Computed values

SCAN predicts that CsCl-type MgAg has a density of states within about 0.4 eV of the Fermi energy of 0.277 states/eV per atom.

AM05 gives Ni6In5Sn (space group R32) (+0.75% shear strain between [0001] and [1-100]) a density of states within about 0.4 eV of the Fermi energy of 0.545 states/eV per atom.

r²SCAN predicts that CeMnSi (space group P4/nmm) has a density of states within about 0.4 eV of the Fermi energy of 1.679 states/eV per atom.

PBEsol predicts that TaMoIr10 (space group C2/m) has a density of states within about 0.4 eV of the Fermi energy of 0.674 states/eV per atom, a modulus of rigidity (Hill average) of 225.1 GPa, a Young's modulus E in the Hill approximation of 560.1 GPa, a highest Γ-point phonon frequency of the simulation cell of 221.5 1/cm, an energy relative to the composition-weighted average of MoIr<sub>5</sub> and TaIr<sub>5</sub> in their Cmmm forms of -0.038 meV/atom and a VRH Poisson's ratio of 0.244.

r²SCAN gives Ta<sub>4</sub>Mo<sub>3</sub>Pt (space group Pmmm) a density of states within about 0.4 eV of the Fermi energy of 0.581 states/eV per atom and a highest Γ-point phonon frequency of the simulation cell of 252.2 1/cm.

optB88-vdW gives La<sub>6</sub>Te<sub>4</sub>SO (space group C2/m) (at 8 GPa) a density of states within about 0.4 eV of the Fermi energy of 0.563 states/eV per atom.

r²SCAN+rVV10 predicts that Ni2MnCu (space group C2/c) (remark: not the ground state) has a density of states within about 0.4 eV of the Fermi energy of 0.693 states/eV per atom, a spin polarization near E<sub>F</sub> of -49.79 % and a largest local magnetic moment (spin contribution) of 3.728 Bohr magnetons.

Experimentally, Mn3CuN (tetragonal, P4/mmm) has an ordered moment of 1.12 μB (for Mn, Mn III site, approximate). r²SCAN predicts that Mn3CuN (space group P-4m2) has a density of states within about 0.4 eV of the Fermi energy of 0.516 states/eV per atom, a highest Γ-point phonon frequency of the simulation cell of 672.2 1/cm and a largest local magnetic moment (spin contribution) of 3.361 Bohr magnetons.